compound; symmetry; case; functional; remark; result
amorphous In-Ga mixed oxide with a molar In-to-Ga ratio of 3:1; -; "In atom (bonded to 5 O; to 6 O without the defect; 3.59 Å from the defect) at an O vacancy with one H 2.3 Å away (charge -1; as H on metal; the missing O was bonded to 4 In; the metals nearest to the vacant site are Ga at 1.6 Å, In at 2.2 Å, In at 2.3 Å, In at 2.6 Å and In at 3.7 Å)"; r2SCAN; "such values missed their lab check, which had only other elements; a learned potential made the glass; it may ionize in a larger cell; metals trap two of the electrons, and in HSE06 such forms are almost never as stable as charge +1"; "QCC C_Q for In-115 334 MHz; η (EFG) 0.88"
GaP; F-43m; P primary knock-on atom (PKA), PKA coordinated by 4 Ga, 144-atom supercell, 0 K, recoil direction [0.32 -0.48 1], 26° from the direction to a bonded neighbor, impact parameter 1.0 Å with the Ga atom 2.1 Å ahead, single trajectory, PKA energy 39.1 eV; PBEsol on r²SCAN geometries; "not checked against measurements; may be off, as a trajectory didn't conserve energy well"; max. PE over trajectory frames (perfect lattice taken as zero) 24.51 eV
reaction Ru(Me-amd)2(CO)2* → Ru(CH3NC(CH3)NCH2)(Me-amd)(CO)2* + H* on Ru(0001) precovered with 7.5 O per nm²; -; 1.59 nm² cell, Me-amd: N,N'-dimethylacetamidinate; RPBE//rev-vdW-DF2; -; ETS relative to the gas-phase reactant 1.42 eV
Ba-doped polar orthorhombic Hf0.5Zr0.5O2 (Pca2₁) with Ba on 3.12% of cation sites and charge-compensating vacancies on 1.56% of O sites; -; Zr16Hf15BaO63 SQS (one configuration), (111) film strained biaxially by 0%, collective polarization reversal, o-t-o path; r2SCAN; not checked against measurements; "activation barrier for ferroelectric switching 66.7 meV per formula unit; energy of the switched state relative to the initial state, with the dopant sites unchanged 50.3 meV per formula unit; ½ΔP on switching, c-axis component 46.2 μC cm⁻²"
beta-Si3N4; -; Rh(i) center, charge +1, spin 1, about S6 symmetry, nucleus: Si with 4 N at 1.71 to 1.76 Å, 2.81 Å from the atom with the most spin, mean of 6 alike; PBEsol on HSE06 geometries; -; atomic spin population (Voronoi partitioning) -0.002 electrons
bare anatase TiO2(101); -; "C atom (bonded to H and 2 C; one of 6 alike) of intact adsorbed MgCp2, coverage 0.86 per nm²"; PBEsol ΔSCF on r²SCAN+rVV10 geometries; "not checked against measurements; partly dissociated, with a bond stretched by over 18%"; C 1s binding energy minus that of C bonded to H, 2 C and Mg in gaseous MgCp2 -1.22 eV
MnCl2 surface with (10-14) orientation; -; reaction Mn* + PF3(g) → Mn(PF3)* at a top Mn atom (originally bonded to 5 Cl), 1.58 nm² surface cell; HSE06-D3(BJ)//r²SCAN+rVV10; not checked against measurements; energy change on ligand uptake -0.45 eV
amorphous Ga-Zn oxide (Ga:Zn = 1:2); -; "Ga atom (bonded to 5 O; 3.90 Å from the defect) at an O vacancy holding one H (charge +1; as H on metal; the missing O was bonded to 2 Ga and 1 Zn; nearest metals Zn at 1.9 Å, Ga at 2.0 Å, Ga at 2.4 Å, Zn at 3.2 Å and Ga at 3.3 Å)"; r2SCAN; "such values missed their lab check; a learned potential made the glass"; "C_Q(⁷¹Ga) -20.0 MHz; η (EFG) 0.49"
single Ir adatom on clean ZrN(100); -; -; r²SCAN+rVV10; "this method missed its lab check on barriers; the program warned about an electronic state"; Ea for hopping along the fast-diffusion direction 0.817 eV
SiH3N(CH3)2 adsorbed on Ru/Si-terminated CsCl-type RuSi(110) precovered with 3.1 PF3 per nm²; -; surface cell area 0.97 nm²; optB88-vdW//rev-vdW-DF2; the same calculation in rev-vdW-DF2 missed its lab check on clean surfaces; adsorption energy, with more negative values meaning stronger binding -1.48 eV
amorphous In-Ga mixed oxide with a molar In-to-Ga ratio of 1:1; -; O atom (bonded to 1 In and 2 Ga at 1.89 to 2.17 Å), quenched sample no. 8, free of defects; r2SCAN; "such values missed their lab check; a learned potential made the glass; the sign means little, as η is near 1"; "C_Q(¹⁷O) -4.31 MHz; η (EFG) 0.92"
dimerized Si(100) slab (2×1 reconstruction, one terminal H per dimer atom); -; "band of the Si-H stretch of SiH bonded to three Si (the lower in wavenumber of 2 such; one mode per cell) at the reacting site after the step Si-H* + Hf(NEt2)4 → Si-Hf(NEt2)3* + HNEt2, cell area 1.2 nm²"; rev-vdW-DF2; the product may have lower forms; wave number (harmonic) 2060 cm⁻¹
O vacancy adjacent to the Si(001)/SiO2 interface in model 3; -; 0.9 Å into the Si from interface 1, total charge 0, reaction: Si-Si + H2O → Si-OH + H-Si; r²SCAN+rVV10 + transition-state theory with a kT/h prefactor; "one path at one site in one model; the bonds that change differ from those named; not checked against measurements"; "log10 k_−1 (k_−1 in s⁻¹, reverse step, ZPE-corrected) at 125 °C -5.6; log10 k_−1 (k_−1 in s⁻¹, reverse step, ZPE-corrected) at 400 °C 2.2"
1L CuLaP2S6 (CuInP2S6 prototype); -; in a form with the mobile ion in the middle plane, moved towards the phosphorus, on the polar form's lattice; r²SCAN+rVV10; not checked against measurements; total energy referenced to the polar configuration 228.52 meV per 10-atom cell
baddeleyite-type HfO2; -; H(i)-Y(Hf) pair, charge +1, spin 1/2, about C1 symmetry, nucleus: Hf with 7 O at 2.04 to 2.23 Å, 2.14 Å from the atom with the most spin; HSE06; the isotropic part lacks core polarization; "principal component of A(¹⁷⁷Hf) with the smallest absolute value -16.9 MHz; ¹⁷⁷Hf HFC principal value Aii (second largest in magnitude) -17.9 MHz; largest-magnitude principal value of the ¹⁷⁷Hf hyperfine tensor -19.7 MHz"
amorphous Ga-Zn mixed oxide with a molar Ga-to-Zn ratio of 2:1; -; "Ga atom (bonded to 4 O; 3.01 Å from the defect) at interstitial H (charge -1; as H on metal; nearest metals Zn at 1.7 Å, Ga at 1.7 Å, Ga at 2.8 Å, Ga at 3.0 Å and Ga at 3.4 Å)"; r2SCAN; "such values missed their lab check; a learned potential made the glass; usually not the lowest form at this charge; the sign means little, as η is near 1"; "C_Q(⁷¹Ga) 8.4 MHz; η (EFG) 0.92"
SiH2I2(ads) → SiH2I(ads) + I(ads) on TaSi2(10-12) (Si termination, Cl precoverage 9.2 nm⁻²); -; surface cell area 1.53 nm²; r²SCAN+rVV10//rev-vdW-DF2; "the same calculation in rev-vdW-DF2 missed its lab check on clean surfaces' barriers; the surface itself rearranges; the layer rearranges into a higher form than its reference, and a lower one may exist; the layer has a lower arrangement that the search missed; the barrier may be too high, as the path starts above the reactants' lowest state; counts from the reactant's rearranged layer; the top may be too high, as its layer is in a higher form than the reactant's; may include a further rebuilding of the surface; the layer is metastable; DFT didn't follow the whole path"; reverse reaction barrier with respect to separately adsorbed products 1.24 eV
θ-CuAl2 symmetric tilt grain boundary (112)[1-10] with substitutional Sn on Al sites; -; solute coverage 1.21 atoms/nm²; LAK + Landauer transport; "the same calculation in r2SCAN missed its lab check on pure metals' clean boundaries; may include another fault beside the boundary; a lower structure may exist; may not be converged"; "impurity-induced excess boundary resistance (resistance × area) 0.014 fΩ m²; area-normalized resistance 0.626 fΩ m²; average probability of electron reflection 37.9 %; ballistic Landauer conductance per unit area 0.6052 ×10¹⁵ S/m²"
wurtzite GaN alloyed with Ca and Ti at 16.7% and 16.7% of the cation sites, respectively; -; uniform switching path through layered-hexagonal, (0001) film, ε_biax = 0%, one quasirandom Ga32Ca8Ti8N48 cell; HSE06 on r²SCAN+rVV10 geometries; not checked against measurements; activation barrier for ferroelectric switching 394.0 meV per formula unit
Ge(110), with one H on each top Ge atom; -; "etch step F(g) → F (on the site's own Ge), with the surface's Ge-Ge parted (the first reaction of F• near the Ge-Ge chain bond of (*Ge)(*GeH)GeF2; once the site has reacted with 1 HF), 1.36 nm² cell"; r²SCAN+rVV10; -; d_Ge-F (new bond, product) 1.73 Å
low-density a-InGaZnO4 (ρ = 5.24 g/cm³); -; "O atom (neighbours Zn at 1.97 Å (which has 4 O), In at 2.14 Å (3 O), In at 2.19 Å (6 O), In at 2.25 Å (5 O); 2.92 Å from the defect) at an O vacancy holding one H (charge 0; as H on metal; the missing O was bonded to 2 In and 2 Zn; nearest metals Zn at 1.8 Å, Zn at 2.0 Å, Ga at 3.3 Å, In at 3.3 Å and In at 3.4 Å)"; r2SCAN; "not checked against measurements; a learned potential made the glass; it may ionize in a larger cell; this form is never the stable one in HSE06"; "¹⁷O Fermi contact term -107 MHz; ¹⁷O HFC tensor principal value of least magnitude -90.0 MHz; intermediate-magnitude principal component of the oxygen-17 hyperfine interaction -90.0 MHz; principal value of A(¹⁷O) with the largest magnitude -141 MHz"
aqueous Si–Si bond cleavage in Si(SiH3)3-SiH3 (a cluster model of silicon) by H2O with the assistance of H3PO4; -; 3 additional explicit water molecules, 1 M etchant, direct pathway without an adduct, not the lowest path found; PBE0-D3(BJ)/SMD//B3LYP-D4; this method missed its lab check; largest free energy barrier at 25 °C measured from the reactants or any preceding minimum 175.2 kJ mol⁻¹
polar orthorhombic (Pca21) HfO2 with Pr on 18.8% of the cation sites and compensating vacancies on 4.69% of the O sites; -; stress-free, one quasi-random Hf26Pr6O61 cell, single domain, axis 1 the long one and 3 along the polarization as counted from fluorite; r2SCAN; "not checked against measurements; the polar phase is strongly distorted"; "C11 332 GPa; C22 356 GPa; C33 354 GPa; C23 131 GPa; C13 111 GPa; C12 127 GPa"
HfZrO4; Pc; Ga on Hf's site next to Ti on Hf's site, polar orthorhombic phase, Hf and Zr in alternate (001) planes, charge 0, spin 1/2, about C1 symmetry; DD-PBE0 on HSE06 geometries; a lower, rearranged state exists; "total net spin on gallium atoms 0.00 electrons; total net spin on hafnium atoms 0.00 electrons; total net spin on oxygen atoms 1.05 electrons; total net spin on titanium atoms -0.03 electrons; total net spin on zirconium atoms -0.01 electrons"
Rh(EtCp)(chd) adsorbed on Rh(211) precovered with 7.9 NH per nm²; -; 1.78 nm² cell, chd: 1,3-cyclohexadiene; r²SCAN+rVV10//rev-vdW-DF2; "the same calculation in rev-vdW-DF2 missed its lab check on clean surfaces; the slab's lower magnetic state isn't used"; adsorption energy, with more negative values meaning stronger binding -1.39 eV
polar orthorhombic (Pca21) HfO2 with Sr on 6.25% of the cation sites and W on 6.25% of the cation sites; -; stress-free, one quasi-random Hf28Sr2W2O64 cell; LDA; -; "orientationally averaged static dielectric constant, clamped cell 23.2; static dielectric tensor component ε11 at fixed strain, with 1 along the long axis a 20.6; constant-strain static dielectric constant, b-axis component 26.0; static k value along the polar c axis at fixed strain 23.1"
amorphous In-Ga mixed oxide with a molar In-to-Ga ratio of 1:2; -; O atom (neighbours Ga at 1.89 Å (which has 6 O), In at 2.06 Å (5 O), In at 2.11 Å (5 O)), quenched sample no. 3, free of defects; HSE06 ΔSCF on r²SCAN geometries; "not checked against measurements; a learned potential made the glass"; O 1s core-level binding energy shift relative to the O average in the defect-free film -0.45 eV
previously adsorbate-free (110) face of GaAs loaded with 6.7 HBr per square nanometer; -; removal of one surface atom as GaBr(g), 1.35 nm² surface cell; HSE06//r²SCAN+rVV10; "not checked against measurements; a rebuilt layer, which a real surface needn't reach; an upper bound"; energy cost of removal at the easiest site found, with any ligands abstracted from the surface 1.82 eV
α-quartz GeO2; P3121; V(O)-P(Ge) pair, charge -1, C1 symmetry, local vibrational mode: the 4th highest of 7, in a phonon gap; r2SCAN; -; "normalised kinetic energy distribution (KED) weight of the Ge atom contributing less to the mode out of 2 nearby 0.03; tilt of the defect P atom's oscillation direction away from the c-axis 81 degrees"
SiH3CH3 adsorbed on Ni-terminated δ-Ni2Si(100) (axes b < a < c) precovered with 13.4 Si per nm²; -; 1.05 nm² cell; optB88-vdW//rev-vdW-DF2; the same calculation in rev-vdW-DF2 missed its lab check on clean surfaces; adsorption energy, with more negative values meaning stronger binding -0.46 eV
amorphous SiO2 with 4.1 F per nm²; -; "C atom (bonded to 3 H and C; one of 4 alike) of intact adsorbed Hf(NEtMe)4, coverage 0.69 per nm²"; PBEsol ΔSCF on r²SCAN+rVV10 geometries; "its lab check passed, but had no case like this; one small patch, and a learned potential made the glass; the surface is metastable, as it has a lower form"; EB(C 1s) (adsorbate-free surface E_vac = 0, calibrated to one experimental line) 290.56 eV
TiSi2; Cmcm; helium hopping between interstitial positions; r²SCAN+rVV10 on rescaled r²SCAN geometries; "not checked against measurements; the barrier within one plane is at rougher settings; reaching this path from the most stable site may cost more"; "energy barrier to diffusion parallel to the (010) plane uncorrected for zero-point vibrations 1.07 eV; migration energy Em within the (010) plane including r2SCAN ZPE 1.03 eV"